First-principles data

formula, symmetry, case, method, remark, result
Pd2AuSi4, R-3m, -, PET-OMAD-S (machine-learned potential), -, modulus of rigidity (Hill average) 28.60 GPa; E_Hill 80.36 GPa; elastic stiffness coefficient c11 168.9 GPa; elastic stiffness coefficient c12 128.2 GPa; elastic stiffness coefficient c13 108.4 GPa; elastic stiffness coefficient c33 248.8 GPa
In2GaSe2S, P3m1, "point defect S_{Ga}× (site 1 of 2), supercell of 36 atoms", Hartree-Fock, -, total spin magnetic moment of the cell 1 Bohr magnetons; max. atomic spin moment ms 0.593 Bohr magnetons
Ru4FeIr4, I4/mmm, -, r2SCAN+rVV10, -, net magnetic moment μ 0.21 Bohr magnetons per atom
ordered In0.25Al0.75As0.75Sb0.25, R3m, "(11-20)-oriented surface, thickness t = 4.2 Å", DFT-r2SCAN, -, calculated lowest direct bandgap 2.170 eV
MnNiGe, Pnma, -, PBEsol+DMFT, -, max. long-lived d moment (PM state) 2.856 Bohr magnetons; largest unscreened (instantaneous) d-shell local moment 3.174 Bohr magnetons
Lu2ZrO5, -, "(001) film, about 11 Å thick (on the ordered crystal's own axes)", MS1, -, conduction band minimum below the vacuum level 1.15 eV
ordered Sr3Al0.5In0.5O, Fm-3m, -, SevenNet-l3i5 (machine-learned potential), -, V/N 28.5 Å³/atom
Sr3SiO5, P4/ncc, "Ir substituting for Sr (6-fold site), 1 in 12", DFT-r2SCAN, -, total spin magnetic moment of the cell 1 Bohr magnetons
YSc4AlN6, P2/m, -, BEEF-vdW, -, calculated maximum gap around the Fermi energy 0.269 eV; calculated highest occupied to lowest unoccupied eigenvalue gap 0.269 eV
YS, -, "(001) thin film, ~11 Å thick", DFT-r2SCAN, -, density of states within about 0.2 eV of the Fermi energy 0.496 states/eV per atom
Sc4InC2S, P-6m2, -, PET-OMat-S (machine-learned potential), without LO-TO splitting, ω_max(Γ) 540 cm^-1
GaBSi4P2, I-4, -, PET-OMat-S+D3(BJ) (machine-learned potential), -, bulk modulus B0 99 GPa